palladium indium selenide Pd3In2Se2 (#166) | r2SCAN | wavelength (dip in reflectance) 420 nm | reflectance (dip in reflectance) 36 %
PSiTe2Th4 (#10) | r²SCAN+rVV10 | wavelength (dip in reflectance) 600 nm | reflectance (dip in reflectance) 26 %
ScMg2Zn6 (P6/mmm) | r2SCAN | wavelength (dip in reflectance) 480 nm | reflectance (dip in reflectance) 61 %
YCu2Au4Al intermetallic (#166) | r2SCAN | wavelength (dip in reflectance) 510 nm | reflectance (dip in reflectance) 50 %
Y4RhIn intermetallic (#216) | r2SCAN | wavelength (dip in reflectance) 660 nm | reflectance (dip in reflectance) 44 %
Ba6RhPdIn intermetallic (#149) | r2SCAN | wavelength (dip in reflectance) 440 nm | reflectance (dip in reflectance) 36 %
Ti2Co4Al3 (P-3m1) | r2SCAN | wavelength (dip in reflectance) 740 nm | reflectance (dip in reflectance) 45 %
Ba2PtIn2 intermetallic (#12) | r2SCAN | wavelength (dip in reflectance) 430 nm | reflectance (dip in reflectance) 40 %
Pd2AgZn5 intermetallic (#139) | r2SCAN | wavelength (dip in reflectance) 430 nm | reflectance (dip in reflectance) 40 %
calcium indium germanide Ca2InGe (#38) | r2SCAN | wavelength (dip in reflectance) 530 nm | reflectance (dip in reflectance) 42 %
erbium iridium germanide Er4Ir7Ge6 (#229) | r2SCAN | wavelength (dip in reflectance) 400 nm | reflectance (dip in reflectance) 47 %
scandium hafnium arsenide Sc2HfAs2 (#127) | r2SCAN | wavelength (dip in reflectance) 440 nm | reflectance (dip in reflectance) 38 %